Computed values

We ran LDA on polar orthorhombic (Pca21) Hf0.5Zr0.5O2 with Al on 6.25% of the cation sites and Ta on 6.25% of the cation sites (stress-free, one quasi-random Hf14Zr14Al2Ta2O64 cell) and found that its average clamped static dielectric constant is 23.2, its ε_aa(0) at fixed strain, a being the long axis is 19.8, its ε_22(0), electronic plus ionic, at fixed strain is 25.4 and its ε_cc(0) at fixed strain, c being the polar axis is 24.4. We ran r2SCAN+rVV10 on the IrO2/AlN/IrO2 stack in short circuit ((0001)-oriented wurtzite film, O-terminated (100) electrodes) (8 cation planes thick, rutile IrO2 strained to fit the film, single domain, planes counted from the interface that the polarization points away from) (remark: not checked against measurements; an electrode reconstructed; an interface reacted) and found that its out-of-plane polar off-centering of cations relative to anions in cation plane 1 is 0.89 Å, its out-of-plane polar off-centering of cations relative to anions in cation plane 2 is 0.58 Å, its out-of-plane polar off-centering of cations relative to anions in cation plane 3 is 0.58 Å, its out-of-plane polar off-centering of cations relative to anions in cation plane 4 is 0.58 Å, its out-of-plane polar off-centering of cations relative to anions in cation plane 5 is 0.58 Å and its out-of-plane polar off-centering of cations relative to anions in cation plane 6 is 0.58 Å. When carbon at the coincidence-lattice interface of iridium (111) with the nitrogen-terminated (111) face of TiN (one impurity atom per 1.02 nm², near-coincidence match of 16:13 surface cells, in-plane rotation 13.9°, misfit accommodated by straining TiN 0.8% and 0.8%) is calculated with RPBE (remark: the same calculation in r2SCAN missed its lab check; an idealized interface, with no sites tried inside the TiN), the solute-induced change in the work of separation per solute atom in the Rice-Wang model, solute on the Ir side after fracture (negative = embrittling) is -1.16 eV. We ran transition-state theory on rev-vdW-DF2//r2SCAN+rVV10 on Mo(CO)6 adsorbed on a full inhibitor layer of pivalic acid (bound by tBuCOOH + NH2* → C5H9O2* + NH3; 3.4 per nm²), less one molecule per cell, on amorphous Si3N4 with 4.3 NH2 and 4.3 NH per 100 Å² of surface (1.16 nm² periodic slab model) (remark: not checked against measurements; one patch of a glass that a learned potential made; the slab has a lower form; with estimated vibrations) and found that its E_a(molecular desorption, 250 °C) in the Arrhenius rate law is 0.40 eV, its 150 °C rate constant for desorption as the intact molecule, as log10(k/s⁻¹) is 11.6 and its 250 °C rate constant for desorption as the intact molecule, as log10(k/s⁻¹) is 12.6. When gaseous YCl(OMe) (name: chloro(methoxo)yttrium) is calculated with ωB97M-V//ωB97X-D3(BJ) (remark: not checked against measurements), the EA_ad is 1.12 eV. When a 4-atom W cluster on TiN(111), with a full layer of O in the places of the next N, and H on one O in three (lowest-energy isomer identified, without surface reaction) is calculated with r2SCAN+rVV10 (remark: this method missed its lab check; a much lower form may have been missed; rests on an intact structure that is metastable against reacting with the surface; an idealized termination), the −E_form per atom of the adsorbed cluster, relative to isolated adatoms (positive = stable) is 1.87 eV, the ΔE for detaching one adatom to infinite separation on the surface is 3.19 eV, the formation energy per atom with respect to bulk metal is 3.97 eV, the average energy per atom needed to remove all atoms of the cluster from the surface to vacuum as free atoms is 4.38 eV and the energy cost of dividing into two surface-bound clusters with 2 and 2 atoms is 4.43 eV. When gaseous GaMe(OH)⁻ (singlet, anion of: hydroxo(methyl)gallium) is calculated with ωB97X-D3(BJ), the r(Ga-C) is 2.077 Å, the r(Ga-O) is 1.913 Å and the angle C-Ga-O is 95 °. We ran r2SCAN+rVV10 on the reaction Ge2H6(g) → GeH3* + GeH3* (dissociative adsorption) at neighbouring atoms of two dimers in one row (bare Ge and bare Ge) on otherwise H-covered Si(001)-2×1 (2.36 nm² cell) and found that its final-state Ge–Ge bond length for the shorter of the two newly formed bonds is 2.41 Å and its newly formed Ge–Ge bond length in the product (longer of two) is 2.42 Å. We ran r2SCAN on a Zn monovacancy paired with substitutional W on the In site in ZnGaInO4 (space group P2/m, No. 10) (Ga and Zn ordered in rows, charge +1, on the In site with 6 O at 2.17 to 2.23 Å, atom: O with 2 Ga at 1.83 to 1.84 Å and 1 Zn at 2.15 Å, 2.1 Å from the defect) and found that its ground-state partial charge on oxygen from Bader analysis is -1.27 e and its shift in the QTAIM atomic charge of O from its value in the defect-free crystal is 0.03 e. When an O atom (bonded to 3 In and 1 Zn; 3.80 Å from the defect) at interstitial H (charge -1; as a hydroxyl; nearest metals Zn at 2.5 Å, In at 2.5 Å, In at 2.5 Å, In at 2.7 Å and Zn at 2.9 Å) in a-InGaZnO (In:Ga:Zn = 4:2:3) is calculated with r2SCAN (remark: such values missed their lab check; a learned potential made the glass; it may ionize in a larger cell; metals trap two of the electrons, and in HSE06 such forms are almost never as stable as charge +1), the ¹⁷O QCC (C_Q) is 2.68 MHz and the η (EFG) is 0.58. When Al(C2H5)2(EtCp) adsorbed on Al/Co-terminated CoAl(110) is calculated with optB88-vdW//rev-vdW-DF2 (remark: the same calculation in rev-vdW-DF2 missed its lab check on binding energies), the harmonic Gibbs free energy of adsorption at 10 Pa and 200 °C is -1.18 eV, the harmonic Gibbs free energy of adsorption at 10 Pa and 300 °C is -0.83 eV and the harmonic Gibbs free energy of adsorption at 10 Pa and 400 °C is -0.49 eV. We ran r2SCAN + T-matrix and Boltzmann transport on Zr on In's site in zinc-blende InAs (space group F-43m) (charge +1, no free-carrier scattering, 1e20 defects/cm³) (remark: this method missed its lab check on dopants that give free carriers; the host's gap nearly or wholly closes in this functional) and found that its average inverse relaxation time for phonon-defect scattering at 0.5 THz (mass term only) is 0.0027 ns⁻¹, its average inverse relaxation time for phonon-defect scattering at 1 THz (mass term only) is 0.074 ns⁻¹, its average inverse relaxation time for phonon-defect scattering at 1.5 THz (mass term only) is 1.4 ns⁻¹ and its average inverse relaxation time for phonon-defect scattering at 2 THz (mass term only) is 2.7 ns⁻¹. We ran r2SCAN on Sb on Si's site in fluorite-type CoSi2 (space group Fm-3m) (remark: not checked against measurements) and found that its elastic dipole P, with P_ij = P δ_ij (positive for expansion of the host) is 12.2 eV. We ran HSE06 on r2SCAN geometries on a Ga atom (neighbours O at 1.78, 1.85, 1.89 and 1.89 Å; nearest metal Zn at 3.06 Å; 3.43 Å from the defect) at an O vacancy holding one H (charge 0; as H on metal; the missing O was bonded to 2 Ga and 2 Zn; nearest metals Zn at 1.8 Å, Zn at 2.2 Å, Ga at 2.7 Å, Ga at 3.1 Å and Ga at 3.4 Å) in a-InGaZnO (In:Ga:Zn = 1:3:6) (remark: a learned potential made the glass; this form is never the stable one in HSE06) and found that its s-orbital spin population in the atom's PAW sphere is 0.002 electrons, its p-orbital spin population in the atom's PAW sphere is 0.002 electrons and its d spin density integrated over the atom's PAW sphere is 0.001 electrons. We ran RPBE on the C–vacancy complex in Co (space group Fm-3m, No. 225) (FM state, C 5-fold coordinated to Co) and found that its Bader charge on C is -0.81 e, its volume of the C atom's Bader basin is 9.0 Å3, its C magnetic moment is 0.12 μB and its Δμ_tot relative to the defect-free crystal is -4.3 μB. We ran transition-state theory on r2SCAN+rVV10 on bis(ethylbenzene)molybdenum adsorbed on a full inhibitor layer of ethanol (bound by EtOH → C2H5O* + ½ H2; 5.9 per nm²) on bare molybdenum(110) (supercell area 1.54 nm², p_gas = 10 Pa) (remark: not checked against measurements; with estimated vibrations) and found that its log10 of the fractional coverage of physisorbed or chemisorbed intact molecules in equilibrium with the gas at 250 °C, not counting reactions is -10.6. We ran B2GP-PLYP-D3(BJ)//ωB97X-D3(BJ) on gaseous Co(CO) (name: carbonylcobalt) and found that its vertical ionisation energy (VIE) is 6.84 eV. When the gas-phase dissociative electron attachment e⁻ + AlCl2(OiPr) → AlCl2 + OiPr⁻ is calculated with r2SCAN-D4//ωB97X-D3(BJ) (remark: not checked against measurements), the thermochemical onset at 0 K is 2.95 eV. We ran HSE06 ΔSCF on r2SCAN+rVV10 geometries on a C atom (in C4H10Ga; bonded to 2 H, C and Ga; one of 2 alike) of reacted GaEt3 (split into C4H10Ga (on Si) and C2H5 (on Si)) on bare Si(100), with buckled dimers (p(2×2)) (coverage 0.85 per nm²) (remark: its lab check passed, but had no case like this; other products may be lower) and found that its C 1s BE (vs. E_vac of the adsorbate-free surface, one-point calibration to experiment) is 288.74 eV. We ran optB88-vdW//r2SCAN+rVV10 on the reaction O-H* + Ru(PhEt)(Et-chd) → O-Ru(Et-chd)(PhEt·H)* (Ru(PhEt)(Et-chd) = (1-ethyl-1,4-cyclohexadiene)(ethylbenzene)ruthenium) on SiOCH, modeled as methylated amorphous SiO2 with 2.8 Si-CH3 and 1.4 OH per nm² (1.45 nm² periodic slab model) (remark: not checked against measurements; one patch of a glass that a learned potential made; the slab may have a lower form) and found that its final-state energy with products adsorbed, relative to reactants at infinite separation is -0.68 eV. We ran LAK on r2SCAN geometries on c-Si (Fd-3m) at a substitutional C doping level of 7.7×10²⁰ cm⁻³ (atomic fraction 1.56%) (neutral dopants on a regular lattice, r2SCAN cell of the dopant-free crystal, SOC off) (remark: not checked against measurements) and found that its VBM energy of the doped crystal relative to the pristine VBM, after alignment at the host cores is 0.004 eV, its VBM spectral weight is 96 %, its C character of the VBM is 1.3 %, its CBM shift upon doping, with host-core alignment is -0.004 eV, its spectral weight retained by the conduction band edge is 92 % and its C-projected weight of the conduction-band edge is 2.3 %. When substitutional Cl on the C site in 4H-SiC (hexagonal C site, spin moment 1 μB in charge state 0 and 0 μB in charge state -1) is calculated with HISS (remark: such values missed their lab check), the free-to-bound emission linewidth at 0 K (hole capture in charge state -1) is 0.53 eV. We ran optB88-vdW//rev-vdW-DF2 on the reaction Ti(CH3)2Cp2(g) + Si2Cl6(g) + 7 H2(g) → TiSi2(s) + 6 C2H4(g) + 6 HCl(g) (remark: this method missed its lab check, putting depositions too far uphill) and found that its electronic reaction energy ΔE_r is 5.84 eV, its ΔG at 200 °C with each gas at 1 bar is 3.36 eV, its ΔG at 300 °C with each gas at 1 bar is 2.76 eV and its ΔG at 400 °C with each gas at 1 bar is 2.18 eV. We ran r2SCAN+rVV10//rev-vdW-DF2 on H transfer from adsorbed acac to the Ru(10-11) surface to form adsorbed CH3C(O)CHC(CH2)O (acac: acetylacetonate) (remark: the same calculation in rev-vdW-DF2 missed its lab check) and found that its activation energy (E_a) relative to the adsorbed reactant state is 0.14 eV.